Calculated properties

| Crystal | Symmetry | Case | Method | Remark | Workfunction [eV] |
|---|---|---|---|---|---|
| (110) Hf3Au5 surface | P4/mmm, no. 123 | slab thickness = 7.4 Å | HSE06 hybrid DFT | - | 4.45 |
| Cr3GaC | Cmcm | (110) surface, 5.4 Å film | DFT (PBEsol) | doubtful | 4.07 |
| (100) V2Sn surface | I4/mmm, no. 139 | slab thickness = 4.8 Å | DFT-LDA | - | 4.10 |
| HfNi2Ga | Fm-3m | (110) surface, 8.5 Å film | r2SCAN+rVV10 | - | 4.17 |
| (10-10) CuIn6Sb2 surface | P-62m, no. 189 | slab thickness = 6.8 Å | DFT-LDA | - | 4.32 |
| NiHfAs2 | Pnma | (001) surface, 19.4 Å film | TASK | - | 4.56 |
| (110) CoNi5 surface | P4/mmm, no. 123 | slab thickness = 5.2 Å | HSE12 | doubtful: the run may have ended in a false, metastable or unconverged electronic or spin state | 4.15 |
| (111) YbPb3 surface | Pm-3m, no. 221 | slab thickness = 8.3 Å | r2SCAN+SOC | - | 3.73 |